Simulation summary

Calculations on the reaction cyclo[CH2CHCHCHCHCHCHCH]* → cyclo[CCHCH2CHCHCHCHCH]* + H* on Rh(100) with RPBE//rev-vdW-DF2 (remark: not checked against measurements) yield a reaction energy E_rxn, non-interacting separate adsorbates of 0.39 eV.
With r2SCAN+rVV10//rev-vdW-DF2, we obtain for the surface step CH2CHCH(CH2)O* + O* → CH2CCH(CH2)O* + OH* on the (100) face of iridium (remark: not checked against measurements) a reaction energy E_rxn, non-interacting separate adsorbates of -0.15 eV.
With RPBE//r2SCAN+rVV10, we obtain for the etch step *HfBr + HBr(g) → *HfBr-Br + H (on 1 O) (HBr splitting its H-Br bond; once the site has reacted with 1 HBr) on clean amorphous HfO2 surface (in-plane supercell area: 1.19 nm2) (remark: not checked against measurements; one patch of a glass that a learned potential made; the product is barely a minimum) a reaction energy relative to the separated reactants of 0.73 eV.
Calculations on the etch step (*N)2Si(OH)2 + H2O(g) → (*N)Si(OH)3 + *NH (H2O breaking the Si-N back bond; once the site has reacted with 1 H2O; the site also has a dative bond to *NH2) on β-Si3N4(0001) surface with 6.0 OH groups and 6.0 NH groups per nm² (lateral cell size: 1.50 nm²) with rev-vdW-DF2//r2SCAN+rVV10 (remark: not checked against measurements; other bonds change too; the surface is metastable, as it has a lower form) yield an energy of reaction from isolated reactants to product at the most favorable site sampled of -1.73 eV.
Calculations on the reaction Si3H8* → SiH3SiH2SiH2* + H* on Si-terminated PtSi(011) (axes b < a < c) precovered with 3.8 CH3 per nm² (periodic surface cell of 1.58 square nanometres) with r2SCAN+rVV10//rev-vdW-DF2 (remark: not checked against measurements) yield a reaction energy E_rxn, non-interacting separate adsorbates of -1.62 eV.
With RPBE//rev-vdW-DF2, we obtain for the reaction AlH(N(CH3)2)2* ⟶ AlH(N(CH3)2)* + N(CH3)2* on a RuAl(110) slab terminated by Al and Ru (remark: this method puts whole depositions too far uphill) a reaction energy E_rxn, non-interacting separate adsorbates of -0.04 eV.
With r2SCAN+rVV10//rev-vdW-DF2, we obtain for the reaction Ru(acac)2(CO)2* + O* → Ru(acac)(CO)2* + CH3C(O)2CHC(CH3)O* on Ru(10-11) (acac: acetylacetonate) (remark: this method puts whole depositions too far uphill) a reaction energy E_rxn, non-interacting separate adsorbates of -0.17 eV.
With rev-vdW-DF2, we obtain for Si2H6* → SiH3SiH2* + H* on Mo(321) precovered with 10.8 F/nm² (periodic surface cell of 1.11 square nanometres) (remark: not checked against measurements; an adsorbate has partly split; an adsorbed state may be short-lived; it may split as it lands) a reaction energy E_rxn, non-interacting separate adsorbates of 0.01 eV.
With RPBE//rev-vdW-DF2, we obtain for the loss of F from Al(N(CH3)2)F* forming Al(N(CH3)2)* and F* over NiAl(100) (Al-terminated) (remark: this method puts whole depositions too far uphill) a reaction energy E_rxn, non-interacting separate adsorbates of 0.08 eV.
Calculations on the dissociation of adsorbed CH3CH2CH into adsorbed CH3CH2C and H on Mo/Si-terminated tetragonal MoSi2(110) with RPBE//rev-vdW-DF2 (remark: not checked against measurements) yield a reaction energy E_rxn, non-interacting separate adsorbates of -0.44 eV.
With r2SCAN+rVV10, we obtain for the reaction O-H* + O-VO(OiPr)2* → (O)2VO(OiPr)* + iPrOH (later ligand exchange; following O-H* + VO(OiPr)3 → O-VO(OiPr)2* + iPrOH; the grafted V is bonded to one O of the surface) on amorphous SiO2 with 4.1 OH per nm² (1.45 nm² cell) (remark: not checked against measurements; one patch of a glass that a learned potential made) a reaction energy ΔEr to the isolated products of 1.17 eV, a reaction energy, final state = products on the surface before desorption of 0.45 eV and a desorption energy of the volatile product of 0.71 eV.
Calculations on the reaction Si2H6* → 2 SiH3* on Si-terminated NbSi2(10-12) precovered with 5.2 I per nm² (periodic surface cell of 1.53 square nanometres) with r2SCAN+rVV10//rev-vdW-DF2 (remark: not checked against measurements; the surface itself rearranges; an adsorbed state may be short-lived; the layer rearranges into a higher form than its reference, and a lower one may exist) yield a reaction energy E_rxn, non-interacting separate adsorbates of -1.03 eV.
Calculations on the reaction SiH3CH3* → CH3* + SiH3* on Si-terminated CoSi2(111) precovered with 16.1 Si per nm² (1.12 nm² cell) with optB88-vdW//rev-vdW-DF2 (remark: not checked against measurements) yield a reaction energy E_rxn, non-interacting separate adsorbates of -0.99 eV.
Calculations on the reaction Si2Cl6* → 2 SiCl3* on Si/Ti-terminated C54-TiSi2(131) (axes a < b < c) with RPBE//rev-vdW-DF2 (remark: not checked against measurements) yield a reaction energy E_rxn, non-interacting separate adsorbates of -2.45 eV.
With PBE0-D3(BJ) on r2SCAN+rVV10 geometries, we obtain for the reaction Hf-O + NH3 → Hf-NH2 + H-O of one molecule with one Hf-O bond in amorphous-phase Hf2Si2O5N2 (one representative bond, d(Hf–O) = 2.33 Å, attacked Hf bound to 5 O + 2 N, leaving O to 1 Si + 2 Hf, angles to the bond at O = 87°, 108°) (remark: the same calculation in r2SCAN+rVV10 missed its lab check on reaction energies; a learned potential made the glass; other bonds change too; the search is unsure in glasses with a metal; the attacked bond doesn't fully break) a reaction energy relative to the gas-phase molecule and the pristine glass (negative = exothermic) of 0.79 eV.
With HSE06-D3(BJ)//r2SCAN+rVV10 with a CCSD(T) cluster correction, we obtain for the etch step H(g) → H (on the site's neighbour Si), with none of the surface's bonds parted (the first reaction of H• near the Si-Si back bond of (*Si)2SiH2; once the site has reacted with 1 H2) on H-terminated Si0.5Ge0.5(100)-(2×1) with one H per dimer atom (near the site: one Si that starts bonded to Si at 2.35, Si at 2.36, Si at 2.39 and Ge at 2.41 Å, 1.22 nm² cell) (remark: not checked against measurements; one random arrangement of the alloy) a product energy relative to the separated reactants of -0.55 eV.